Calculated properties

Pb4SSeTe2 [R3m]
functional: PBEsol
direction-averaged hole mass m_h (harmonic mean): 0.581 mₑ

TaSe2, sheet
functional: PBEsol
unit cell dimension a: 3.438 Å
⟨d_NN⟩: 2.585 Å
geometric thickness (center to center of the outermost atoms): 3.311 Å

TaNbCo6 [P-6m2]
functional: PW91
E_f: -0.22 eV/atom

rock-salt HgS [Fm-3m], on the lattice of CdS
functional: PBE
near-Fermi-level density of states (DOS, window half-width ≈ 0.2 eV): 0.455 states/eV per atom
Fermi velocity averaged over the Fermi surface: 5.435 10⁵ m/s